SnIr2Sc3 (space group #123), neutral missing Ir atom, 24-atom supercell, referenced to the pure elements / PBEsol / formation enthalpy: 2.43 eV
Co3Ni (space group P63/mmc), neutral H interstitial, 24-atom cell, Co-rich / vdW-DF2 (remark: doubtful: it includes the strain energy of another functional's geometry) / formation enthalpy: 0.81 eV
AlNaP2S6 (space group #43), neutral Li interstitial, 40-atom supercell, referenced to the pure elements / r2SCAN+D3(BJ)-ATM / formation enthalpy: -0.32 eV
GaCu2PdSc4 (space group #166), neutral Ga antisite on the Sc site (8-fold site), 32-atom supercell, referenced to the pure elements / HSE06 (remark: doubtful: it includes the strain energy of another functional's geometry) / formation enthalpy: 0.75 eV
CdZn3S2Te2 (space group Pm), neutral Cd interstitial, 32-atom cell, from the pure elements / r2SCAN+D3(BJ) / formation enthalpy: 2.53 eV
Ba2AuTe2F2 (space group P-4m2), neutral Ba vacancy, 28-atom cell, from the pure elements / PBEsol / formation enthalpy: 5.51 eV
CuSr (space group #62), neutral missing Cu atom (site 1 of 2), 32-atom simulation cell, Cu-rich chemical potentials / BEEF-vdW (remark: doubtful: it includes the strain energy of another functional's geometry) / formation enthalpy: 0.43 eV
Mg2AgInS4 (space group Cm), neutral Mg vacancy (site 2 of 2), 32-atom cell, from the pure elements / r2SCAN+D3(BJ)-ATM (remark: doubtful: it includes the strain energy of another functional's geometry) / formation enthalpy: 5.33 eV
half-Heusler IrNbGe, neutral missing Ge atom, 48-atom supercell, referenced to the pure elements / r2SCAN / formation enthalpy: 5.02 eV
Fr2NiCl6 (space group Fm-3m), neutral Cu interstitial, 36-atom cell, from the pure elements / PBEsol / formation enthalpy: -0.38 eV
GaIn4Te4Se (space group #44), neutral missing Te atom (site 1 of 4), 30-atom supercell, referenced to the pure elements / r2SCAN+SOC (remark: doubtful: it includes the strain energy of another functional's geometry) / formation enthalpy: 1.44 eV
ordered Zr0.625Ti0.375N (space group #35), neutral missing Zr atom (site 4 of 4), 32-atom supercell, referenced to the pure elements / HSE06 (remark: doubtful: it includes the strain energy of another functional's geometry) / formation enthalpy: 2.77 eV
SnGe15 (space group Amm2), neutral Ge vacancy (site 4 of 11), 32-atom cell, Sn-rich / r2SCAN (remark: doubtful) / formation enthalpy: 2.66 eV
HfZr2Pt4Sb4 (space group I-42m), neutral Hf interstitial, 33-atom cell, from the pure elements / vdW-DF2 (remark: doubtful: it includes the strain energy of another functional's geometry) / formation enthalpy: 1.97 eV
TiMoS3Se (space group R3m), neutral O interstitial, 24-atom cell, from the pure elements / LDA (remark: doubtful: it includes the strain energy of another functional's geometry) / formation enthalpy: -2.64 eV
ZnHf5 (space group #123), neutral missing Zn atom, 24-atom simulation cell, Zn-rich chemical potentials / HSE06 (remark: doubtful: it includes the strain energy of another functional's geometry) / formation enthalpy: 1.66 eV
Ga5In3Se6S2 (space group #156), neutral S antisite on the Se site (site 1 of 6), 48-atom supercell, referenced to the pure elements / r2SCAN+D3(BJ) / formation enthalpy: -0.32 eV
dicobalt germanide (space group #129), neutral Co antisite on the Ge site, 24-atom simulation cell, Co-rich chemical potentials / PBEsol / formation enthalpy: 1.16 eV
ZrBaSiO5 (space group #15), neutral H interstitial, 32-atom supercell, referenced to the pure elements / HSE06 / formation enthalpy: 2.65 eV
CuMg7O8 (space group #123), neutral missing O atom (site 1 of 4), 64-atom supercell, referenced to the pure elements / HSE06 (remark: doubtful: it includes the strain energy of another functional's geometry) / formation enthalpy: 4.38 eV
InSc2N3 (space group #15), neutral In antisite on the Sc site (site 2 of 2), 36-atom supercell, referenced to the pure elements / PET-OMat-S (machine-learned potential) / formation enthalpy: 4.61 eV
Y3LaO6 (space group #146), neutral Li interstitial, 30-atom supercell, referenced to the pure elements / OFR2 (remark: doubtful: it includes the strain energy of another functional's geometry) / formation enthalpy: 1.55 eV
MoWV2Te8 (space group #156), neutral missing Te atom (site 7 of 8), 48-atom supercell, referenced to the pure elements / rVV10 / formation enthalpy: 1.17 eV
lead zirconate titanate 50/50 (space group #8), neutral missing Pb atom (5-fold site), 40-atom supercell, referenced to the pure elements / AM05 (remark: doubtful: it includes the strain energy of another functional's geometry) / formation enthalpy: 4.07 eV
CuIrMg2O6 (space group #146), neutral missing Cu atom, 40-atom supercell, referenced to the pure elements / HSE06 (remark: doubtful: it includes the strain energy of another functional's geometry) / formation enthalpy: 2.42 eV
ZnScMg2 (space group #216), neutral Sc antisite on the Mg site (next to 4 Mg and 4 Zn), 32-atom supercell, referenced to the pure elements / r2SCAN+D3(BJ) / formation enthalpy: -0.07 eV
lithium nitridovanadate (space group #137), neutral N antisite on the Li site (next to 4 Li, 4 N and 2 V), 48-atom supercell, referenced to the pure elements / HSE06 (remark: doubtful: it includes the strain energy of another functional's geometry) / formation enthalpy: 3.65 eV
Mn2K3O8 (space group #166), neutral missing O atom (5-fold site), 26-atom supercell, referenced to the pure elements / PBEsol / formation enthalpy: 1.85 eV
Co4Fe3Si (space group #139), neutral missing Fe atom (8-fold site), 32-atom supercell, referenced to the pure elements / r2SCAN / formation enthalpy: 2.05 eV
Ru2Si (space group #12), neutral missing Ru atom (12-fold site), 36-atom simulation cell, Si-rich chemical potentials / r2SCAN / formation enthalpy: 1.92 eV
TaTi3C (space group #12), neutral missing Ta atom, 30-atom supercell, referenced to the pure elements / optB88-vdW (remark: doubtful: it includes the strain energy of another functional's geometry) / formation enthalpy: 2.36 eV
Pd7Fe (space group #225), neutral Fe antisite on the Pd site (next to 12 Pd), 32-atom simulation cell, Fe-rich chemical potentials / r2SCAN+rVV10 / formation enthalpy: -0.98 eV